DFT results

compound  space group  case  theory  specific surface energy [J/m²]
FeSbO$_4$  #13  (011)-oriented surface  DFT (r2SCAN)  1.3
Zn2ScTi2TaO10  Pbcm  (010) surface  DFT (r2SCAN)  0.9
Ta$_3$WNi$_2$  #42  (113)-oriented surface, no spin  DFT (r2SCAN)  2.9
Ta$_5$GaSi$_3$  #62  (001)-oriented surface  DFT (r2SCAN)  2.1
Mg$_2$CdAs$_2$  #164  (0001)-oriented surface  DFT (r2SCAN)  0.4
Ca$_3$SnTe$_4$  #221  (110)-oriented surface  r2SCAN+rVV10  0.6
MoZn$_4$In$_8$Sn$_3$P$_{15}$O  #6  (100)-oriented surface  DFT (r2SCAN)  0.8
antiperovskite Ni$_3$CuN  -  (211)-oriented surface  DFT (r2SCAN)  2.0